DD-PBE0 on HSE06 geometries gives Co_{Al} in AlN (charge -2, spin 1, about C1 symmetry, nucleus: N with 3 Al at 1.81 to 1.82 Å and 1 Co at 2.11 Å, 2.11 Å from the atom with the most spin) a ¹⁴N Fermi contact hyperfine constant of 1.71 MHz, a dipolar hyperfine coupling T of ¹⁴N (A∥ = A_iso + 2T) of 0.63 MHz and an atomic spin population (Voronoi partitioning) of 0.005 electrons.